First-principles data

hybrid DFT (HSE06) run on trigonal CdZrCSe (P3m1), +2% strain along [0001], no Poisson relaxation finished: computed band-gap energy = 1.54 eV
hybrid DFT (HSE06) run on beta-quartz silica, at 5 gigapascals finished: computed band-gap energy = 7.41 eV; vs observed: SiO2 (amorphous, fused silica) at ambient pressure: band gap = 9.0 eV (298 K)
r2SCAN+rVV10 run on rhombohedral Co3Ni2Si10 (R-3m) finished: mean density of states in a window of roughly ±0.4 eV centred on EF = 0.211 states/eV per atom
PBE+D3(BJ) run on AgAu5AlSn (R3m) finished: mean density of states in a window of roughly ±0.2 eV centred on EF = 0.287 states/eV per atom
DFT (PBEsol) run on cubic LiRhSc2 (Fm-3m) finished: mean density of states in a window of roughly ±0.2 eV centred on EF = 0.622 states/eV per atom, mean Fermi speed = 4.042 10⁵ m/s, Hill-averaged shear modulus GH = 33.22 GPa, polycrystalline Young's modulus (Hill) = 89.03 GPa, elastic constant C11 = 148.1 GPa, elastic constant C12 = 65.15 GPa
HSE06@PBE run on rhombohedral Ag2TaNbO6 (R3) finished: computed band-gap energy = 3.65 eV
PET-OMAD-S (machine-learned potential) run on monoclinic Ta3Nb4N7 (C2/m) finished: E_form = -1.16 eV per atom
GFN1-xTB (tight binding) run on monoclinic Co3NiSi8 (C2/m), +1% biaxial strain parallel to (001) finished: strain energy per atom = 1.379 meV per atom, mean in-plane normal stress in the tension-positive convention = 1.539 GPa
DFT (r2SCAN) run on ScGaO3 (R32) finished: computed band-gap energy = 4.62 eV
WC run on hexagonal Mo3ReS8 (P-6m2) (remark: doubtful) finished: largest single-site spin moment (m_max) = 0.000 Bohr magnetons
rVV10 run on trigonal SnPBr (P3m1) finished: lowest q = 0 optical phonon frequency ν_opt (minus sign if imaginary) = 28.19 cm-1
PET-OMat-S (machine-learned potential) run on Ti2Mo5CrN8 (P3m1) finished: elastic constant C44 = 185.5 GPa